Calculated properties

Task: estimate the r²SCAN result for W29Si40Bi8As2 in P4/mmm.
Answer: ρ 10.98 g/cm3, energy above the convex hull of competing phases 23 meV per atom, cohesive energy of the solid 5.81 eV per atom and DOS(EF) 0.22 per eV per atom

Q: What does r²SCAN give for AlSBr in P213, #198?
A: The ρ is 2.75 g/cm3 and the cohesive energy of the solid is 3.87 eV per atom.

Task: estimate the r²SCAN+rVV10 result for Ge2Te3 in R-3m, #166.
Answer: ρ 6.31 g/cm3, energy above the convex hull of competing phases 47 meV per atom, cohesive energy of the solid 3.12 eV per atom and DOS(EF) 0.53 per eV per atom

Q: What does r²SCAN give for Pt2HfMgSb2 in I-42d, #122?
A: The ρ is 10.91 g/cm3, the energy above the convex hull of competing phases is -80 meV per atom, the cohesive energy of the solid is 5.05 eV per atom and the DOS(EF) is 0.00 per eV per atom.

Task: estimate the r²SCAN result for iron diantimonide (FeSb2) in Pnnm, #58.
Answer: ρ 7.87 g/cm3, energy above the convex hull of competing phases 74 meV per atom, cohesive energy of the solid 3.18 eV per atom and DOS(EF) 0.17 per eV per atom
In the lab, it shows a density of 8.154 g/cm³ (loellingite, 298 K).

Task: estimate the r²SCAN result for Re6CN in P-6m2.
Answer: ρ 19.32 g/cm3, cohesive energy of the solid 7.29 eV per atom and DOS(EF) 0.432 per eV per atom

Task: estimate the r²SCAN result for Be4Ni5Si4 in P-43m, #215.
Answer: ρ 5.06 g/cm3, energy above the convex hull of competing phases 103 meV per atom, cohesive energy of the solid 4.74 eV per atom and DOS(EF) 0.43 per eV per atom

Q: What does r²SCAN give for Y2Os3Cu in R-3m?
A: The ρ is 12.85 g/cm3, the energy above the convex hull of competing phases is 21 meV per atom, the cohesive energy of the solid is 6.33 eV per atom and the DOS(EF) is 0.55 per eV per atom.

Q: What does r²SCAN give for hafnium monoboride (HfB) in Cmcm, #63?
A: The ρ is 12.18 g/cm3, the energy above the convex hull of competing phases is 25 meV per atom, the cohesive energy of the solid is 7.05 eV per atom and the DOS(EF) is 0.39 per eV per atom.
When HfB (phase not stated) is measured, the density is 12.8 g/cm³.

Task: estimate the r²SCAN+rVV10 result for MgSb2S4 in R-3m, #166.
Answer: ρ 4.16 g/cm3, energy above the convex hull of competing phases 76 meV per atom and cohesive energy of the solid 3.45 eV per atom

Q: What does r²SCAN+rVV10 give for TcMo2 in P-3m1, #164?
A: The ρ is 10.61 g/cm3, the energy above the convex hull of competing phases is 42 meV per atom, the cohesive energy of the solid is 6.14 eV per atom and the DOS(EF) is 1.02 per eV per atom.

Q: What does r²SCAN give for gallium(III) arsenate (GaAsO4) in Cmmm, #65?
A: The ρ is 6.06 g/cm3, the energy above the convex hull of competing phases is 34 meV per atom and the cohesive energy of the solid is 4.46 eV per atom.
Measurements on GaAsO4 (hexagonal, P3121) find a density of 4.2 g/cm³ (calculated from X-ray cell).

Task: estimate the r²SCAN+U result for NiCs2GeO4 in Pca21, #29.
Answer: ρ 5.32 g/cm3 and energy above the convex hull of competing phases 87 meV per atom

Q: What does r²SCAN give for PdPt3S4 in P42/m?
A: The ρ is 9.92 g/cm3, the energy above the convex hull of competing phases is 23 meV per atom and the cohesive energy of the solid is 4.62 eV per atom.

Task: estimate the r²SCAN result for vanadium(II) sulfide (VS) in Pmmn, #59.
Answer: ρ 4.33 g/cm3, energy above the convex hull of competing phases 110 meV per atom and cohesive energy of the solid 5.02 eV per atom
Measurements on VS (hexagonal, P63/mmc) find a density of 4.89 g/cm³ (theoretical density).

Task: estimate the r²SCAN result for Ca4Sc2Pb2CO in P4/mmm.
Answer: ρ 5.37 g/cm3, energy above the convex hull of competing phases 89 meV per atom, cohesive energy of the solid 4.45 eV per atom and DOS(EF) 0.05 per eV per atom

Q: What does r²SCAN+rVV10 give for PdCaLiSb in F-43m, #216?
A: The ρ is 6.01 g/cm3, the cohesive energy of the solid is 3.61 eV per atom and the DOS(EF) is 0.007 per eV per atom.

Task: estimate the r²SCAN result for HfSc2O5 in C2/c, #15.
Answer: ρ 5.87 g/cm3, energy above the convex hull of competing phases 51 meV per atom and cohesive energy of the solid 7.37 eV per atom

Q: What does r²SCAN give for La2SrC6 in R-3m, #166?
A: The ρ is 4.72 g/cm3, the energy above the convex hull of competing phases is 173 meV per atom, the cohesive energy of the solid is 6.29 eV per atom and the DOS(EF) is 0.01 per eV per atom.

Task: estimate the GGA-PBEsol result for HfB4 in P4/mbm.
Answer: ρ 8.10 g/cm3, energy above the convex hull of competing phases 357 meV per atom and DOS(EF) 0.19 per eV per atom

Q: What does r²SCAN give for VTiC in I-42d, #122?
A: The ρ is 5.11 g/cm3, the energy above the convex hull of competing phases is 69 meV per atom, the cohesive energy of the solid is 6.28 eV per atom and the DOS(EF) is 0.44 per eV per atom.

Q: What does r²SCAN+U give for Pt12FeO16 in Fm-3, #202?
A: The ρ is 12.30 g/cm3, the energy above the convex hull of competing phases is 6 meV per atom and the DOS(EF) is 0.17 per eV per atom.

Task: estimate the r²SCAN+rVV10 result for MoO2F2 in Fmm2.
Answer: ρ 4.37 g/cm3, energy above the convex hull of competing phases -32 meV per atom and cohesive energy of the solid 5.15 eV per atom
In the lab, MoO2F2 (phase not stated) shows a density of 3.494 g/cm³ (298 K).

Q: What does r²SCAN give for Sn2ZnCl6 in C2/c, #15?
A: The ρ is 3.36 g/cm3 and the cohesive energy of the solid is 2.97 eV per atom.

Q: What does r²SCAN give for Ti2GeSi3 in C2, #5?
A: The ρ is 4.85 g/cm3, the energy above the convex hull of competing phases is 67 meV per atom, the cohesive energy of the solid is 5.01 eV per atom and the DOS(EF) is 0.36 per eV per atom.

Q: What does r²SCAN give for Sn3Ba3Si2O13 in P-62m, #189?
A: The ρ is 5.83 g/cm3, the energy above the convex hull of competing phases is 57 meV per atom and the cohesive energy of the solid is 5.57 eV per atom.

Task: estimate the r²SCAN result for Os2Pa in Fd-3m, #227.
Answer: ρ 18.86 g/cm3, energy above the convex hull of competing phases 49 meV per atom, cohesive energy of the solid 7.82 eV per atom and DOS(EF) 1.90 per eV per atom

Q: What does r²SCAN give for alpha-cristobalite silicon(IV) oxide?
A: The ρ is 2.32 g/cm3, the energy above the convex hull of competing phases is 7 meV per atom and the cohesive energy of the solid is 6.46 eV per atom.
As measured, it has a density of 2.26 g/cm³ (cristobalite, X-ray density, phase in fly ash sintered at 1200 C, X-ray diffraction) and a cohesive energy of 6.4 eV per atom (α-cristobalite).

Task: estimate the r²SCAN result for germanium(II) telluride (GeTe) in Pnma, #62.
Answer: ρ 5.57 g/cm3 and cohesive energy of the solid 3.08 eV per atom
In experiments on GeTe (R3m), the density is 6.2 g/cm³ (approximate) and the cohesive energy is 589 kJ/mol, or 3.05 eV per atom (heats of formation).

Task: estimate the vdW-DF-cx result for Tl2SiTe3 in Pnma, #62.
Answer: ρ 7.05 g/cm3 and energy above the convex hull of competing phases 36 meV per atom

Q: What does optB86b-vdW give for ZnLaSb2 in P21/c, #14?
A: The ρ is 6.99 g/cm3, the energy above the convex hull of competing phases is 12 meV per atom and the DOS(EF) is 0.27 per eV per atom.

Task: estimate the r²SCAN result for Ta7HfGe8As7Se in P4mm, #99.
Answer: ρ 10.60 g/cm3, energy above the convex hull of competing phases 44 meV per atom, cohesive energy of the solid 5.28 eV per atom and DOS(EF) 0.25 per eV per atom